First-principles data

orthorhombic K$_2$AuSb in Cmcm, selenium incorporated on the antimony sublattice, 1 in 8 | r²SCAN | lattice constant a: 10.36 angstrom | lattice constant b: 7.920 angstrom | cell length c: 6.536 angstrom | mean distance between the dopant and its 2 nearest neighbours: 2.836 angstrom | change in cell volume per atom: -1.422 %
monoclinic MoAl$_5$ in C2/c, lead incorporated on the molybdenum sublattice, 1 in 6 | r²SCAN | lattice constant a: 8.560 angstrom | lattice constant b: 4.939 angstrom | cell length c: 9.377 angstrom | mean distance between the dopant and its 12 nearest neighbours: 2.926 angstrom | change in cell volume per atom: 3.793 %
pyrite-type MgO$_2$, ruthenium incorporated on the magnesium sublattice, 1 in 8 | r²SCAN | lattice constant a: 4.856 angstrom | mean distance between the dopant and its 6 nearest neighbours: 2.012 angstrom | change in cell volume per atom: 1.870 %
trigonal Sn$_3$PtS$_6$Se$_2$ in P3m1, phosphorus incorporated on the selenium sublattice (next to 3 Pt), 1 in 6 | r2SCAN+D3(BJ) | lattice constant a: 3.676 angstrom | cell length c: 23.21 angstrom | mean distance between the dopant and its 3 nearest neighbours: 2.316 angstrom | change in cell volume per atom: -0.886 %